Computed values

monoclinic MoRb2O4, ε_[100] = +1%, uniaxial by PBE (remark: doubtful) => electron effective mass m* 2.07 m₀
luzonite AlGa3As4, (001) in-plane biaxial strain of -1.2% by RPBE+D4 => electron effective mass m* 0.08 m₀
SiZr2TiO8 [Pmm2] by LDA (remark: doubtful) => electron effective mass m* 1.87 m₀
Mn2SrO4 [C2/c], ε_[100] = +1%, uniaxial by PBE (remark: doubtful) => electron effective mass m* 1.38 m₀